Compound  Space group  Method  Bulk modulus [GPa]
Rb4HCl3  Cmmm, #65  DFT-PBEsol  15
PbAgBi  P63mc  PET-OMAD-S (machine-learned potential)  47